Calculated properties

monoclinic MnCaF5 in C2/c, no. 15; vdW-DF2 (remark: not the ground state); maximum spin magnetic moment on a single atom: 3.617 Bohr magnetons
Pt2NiCu3, (001) film, about 11 Å thick (on the ordered crystal's own axes), with Co for the outermost Cu; PBEsol; maximum spin magnetic moment on a single atom: 2.022 Bohr magnetons
GdNiO3 in Pnma, (100) surface, 5.5 Å film; PBEsol; maximum spin magnetic moment on a single atom: 6.839 Bohr magnetons
α-CaB2H8 in Fddd, neutral H vacancy (site 1 of 2), 44-atom cell; HSE06 (remark: doubtful: two programs disagree under PBEsol); maximum spin magnetic moment on a single atom: 0.326 Bohr magnetons
β-RbCrCl3 in C2/m; PBEsol (remark: not the ground state); maximum spin magnetic moment on a single atom: 3.470 Bohr magnetons
GdVO4 in I41/amd; r²SCAN; maximum spin magnetic moment on a single atom: 6.751 Bohr magnetons
wolframite-type WMgO4, Br_O defect (next to 1 W), substitution level 1/16; HSE06 (remark: doubtful: differences from other cells or methods may come from unequal k-meshes, smearings or other settings); maximum spin magnetic moment on a single atom: 0.442 Bohr magnetons
Fe8N, film with its surfaces parallel to the (101) planes, thickness ~8 Å, Mn replacing the outermost Fe atoms; HSE06 (remark: doubtful: the result may have an error that comes from the set-up or the analysis); maximum spin magnetic moment on a single atom: 3.556 Bohr magnetons
Pt2VSSe5, two-dimensional structure; PBEsol; maximum spin magnetic moment on a single atom: 1.013 Bohr magnetons
orthorhombic MnCaSrSe3 in Cmcm, no. 63; PBEsol+SOC (remark: not the ground state); maximum spin magnetic moment on a single atom: 4.118 Bohr magnetons; maximum on-site orbital magnetic moment (absolute value): 0.021 Bohr magnetons
orthorhombic KH2MnPO5 in Pmn2_1, no. 31, (100) face, 8.5 Å thick film; r²SCAN (remark: not the ground state); maximum spin magnetic moment on a single atom: 4.564 Bohr magnetons
AgFeS2O8 in C2/m; PBEsol (remark: not the ground state); maximum spin magnetic moment on a single atom: 3.890 Bohr magnetons
rhombohedral RuLaBa2O6 in R-3, no. 148, Lu_Ba defect, substitution level 1/6; r²SCAN (remark: not the ground state); maximum spin magnetic moment on a single atom: 1.698 Bohr magnetons
trigonal Mo2VCsO8 in P-3, no. 147; PBEsol+U; maximum spin magnetic moment on a single atom: 1.484 Bohr magnetons
rhombohedral Cr3Se8 in R-3, no. 148; HSE06; maximum spin magnetic moment on a single atom: 2.991 Bohr magnetons
triclinic Na2H4NiSe2O10 in P-1, no. 2; r²SCAN; maximum spin magnetic moment on a single atom: 1.710 Bohr magnetons